formula & symmetry & functional & result \\
\hline
Ca3Cu4Ge4 & Immm & r²SCAN & shortest Ge–Ge distance 2.49 Å; shortest Cu–Cu distance 2.51 Å; closest Cu–Ge contact distance 2.51 Å; closest Ca–Ge contact distance 2.98 Å \\
InS2Ti & R-3m & r²SCAN & mean Bader atomic volume of indium 28.4 Å^3; mean Bader atomic volume of titanium 8.8 Å^3; mean Bader atomic volume of sulfur 24.1 Å^3 \\
Zr6C2O & Pnnm & r²SCAN & elastic stiffness C44 63.0 GPa; elastic stiffness C55 54.6 GPa; elastic stiffness C66 61.7 GPa \\
Hf4Ir5Zn & P4/mmm & r²SCAN & unscreened plasma frequency 5.11 eV; root-mean-square Fermi velocity 5.68 ×10⁵ m/s; bulk resistivity × electron mean free path 11.1 ×10⁻¹⁶ Ω m²; ωp,min 1.18 eV; Drude plasma energy (maximum over directions) 6.21 eV; electrical resistivity times electron mean free path (ρ·λ) for transport along the best axis 7.59 ×10⁻¹⁶ Ω m² \\